Simulation summary

At the ωB97M-V//ωB97X-D3(BJ) level, the gas-phase dissociation GeMe3(OCH2CF3) → GeMe3 + OCH2CF3 (remark: not checked against measurements) shows a bond dissociation energy at 0 K of 4.17 eV.
According to CCSD(T)//ωB97X-D3(BJ), the gas-phase dissociation B(OMe) → B + OCH3 (remark: not checked against measurements) has a bond dissociation energy at 0 K of 6.21 eV.
At the PBE0-D3(BJ)//ωB97X-D3(BJ) level, gas-phase MoO$_2$Cl$_2$(AsH$_3$) fragmenting into MoO$_2$Cl(AsH$_3$) and atomic chlorine (remark: not checked against measurements) shows a bond dissociation energy at 0 K of 3.38 eV.
According to CCSD(T)//ωB97X-D3(BJ), gas-phase CF$_4$ fragmenting into CF$_3$ and atomic fluorine (remark: not checked against measurements) has a bond dissociation energy at 0 K of 5.56 eV.
According to ωB97M-V//ωB97X-D3(BJ), gas-phase CClBrI fragmenting into CBrI and atomic chlorine (remark: not checked against measurements) has a bond dissociation energy at 0 K of 3.09 eV.
According to B2GP-PLYP-D3(BJ)//ωB97X-D3(BJ), gas-phase GaCl$_2$I fragmenting into GaCl$_2$ and atomic iodine (remark: not checked against measurements) has a bond dissociation energy at 0 K of 2.95 eV.
According to r2SCAN-D4//ωB97X-D3(BJ), gas-phase InCl$_2$(OH$_2$) fragmenting into InCl(OH$_2$) and atomic chlorine (remark: not checked against measurements) has a bond dissociation energy at 0 K of 2.31 eV.
At the PBE0-D3(BJ)//ωB97X-D3(BJ) level, gas-phase WH$_5$ fragmenting into WH$_4$ and atomic hydrogen (remark: not checked against measurements) shows a bond dissociation energy at 0 K of 2.28 eV.